Within GGA-PBE, ZrHfGe2O8 (I-4, tetragonal) (remark: doubtful: it includes the strain energy of another functional's geometry) is found to have a ΔH_mix relative to HfGeO4 (I41/a) and ZrGeO4 (I41/a) of -0.005 meV/atom.